Simulation summary

Crystal & Space group & Functional & Result \\
\hline
BaCaAu$_{2}$Ag$_{2}$ & P-3m1 & DFT-PBEsol & cell volume per atom 24.7 Å³/atom \\
PtAlGe & F-43m & DFT-HSE06 & ΔE$_{f}$ -0.76 eV/atom \\